First-principles data

PW91 run on CsCl-type PdAl(110) slab, 4.3 Å film finished: average DOS within approximately ±0.2 eV of the Fermi level = 0.434 states/eV per atom